Simulation summary

r²SCAN run on SrBiSbO₆ (P3̄1c) finished: r²SCAN energy gap without spin-orbit interaction = 2.30 eV
r²SCAN run on BaMgAg₂Ga (Imm2) finished: imaginary part of the interband dielectric function at 3 eV = 8.1, imaginary part of the interband dielectric function at 5 eV = 4.3
r2SCAN+U run on BaLaCoNbO₆ (P1) finished: elastic stiffness C24 = 10.1 GPa, elastic stiffness C25 = -2.0 GPa, elastic stiffness C26 = 2.2 GPa, elastic stiffness C34 = 10.6 GPa, elastic stiffness C35 = -1.0 GPa, elastic stiffness C36 = -2.9 GPa
r²SCAN run on Zn₁₇In₂ (R3̄m) finished: In-site Vzz = -3.16 ×10²¹ V/m², In-site field-gradient asymmetry parameter = 0.00, absolute value of the nuclear quadrupole coupling constant of indium = 58.9 MHz, highest In NQR frequency = 9.82 MHz
r²SCAN run on Sc5GeS5 (C2/m) finished: elastic stiffness C44 = 46.3 GPa, elastic stiffness C55 = 66.9 GPa, elastic stiffness C66 = 46.8 GPa, elastic stiffness C15 = -12.6 GPa, elastic stiffness C25 = 0.7 GPa, elastic stiffness C35 = 16.5 GPa
r2SCAN+U run on MgNiO3 (Pnma) finished: heat of formation = -1.57 eV per atom
r²SCAN run on Ta₂NiAs (Amm2) finished: cell volume per atom = 15.2 Å³ per atom
r²SCAN run on BaMgRuGa₂ (P4/mmm) finished: Ba 5p orbital occupancy per atom = 5.9, Ba 5p-band center vs. EF (occupied states) = -14.16 eV, Ru 4d orbital occupancy per atom = 7.7, Ru 4d-band center vs. EF (occupied states) = -2.34 eV, Ga 4s orbital occupancy per atom = 1.4, Ga 4s-band center vs. EF (occupied states) = -6.15 eV
r²SCAN run on MgNi₁₅Al₄ (P4/mmm) finished: shortest Ni–Al distance = 2.48 Å, distance between nearest nickel atoms = 2.48 Å, shortest Mg–Ni distance = 2.51 Å
r²SCAN run on ZnPt2O6 (P-31m) finished: imaginary part of the interband dielectric function at 0.5 eV = 30, imaginary part of the interband dielectric function at 0.75 eV = 15, imaginary part of the interband dielectric function at 1 eV = 5.7, imaginary part of the interband dielectric function at 1.25 eV = 1.5, imaginary part of the interband dielectric function at 1.5 eV = 2.1, imaginary part of the interband dielectric function at 2 eV = 2.2
r2SCAN+rVV10 shifted to the HSE06 gap run on C12H12Cl4Cu2N6 (C2/c) finished: refractive index at 589 nm for light polarized along b = 1.71, refractive index at 589 nm nearly normal to the bc plane = 1.94, index of refraction at 589 nm for light polarized 6° from the c-axis = 2.08
HSE06 run on Cs₃AcO₃ (Imma) finished: calculated electronic band gap = 2.45 eV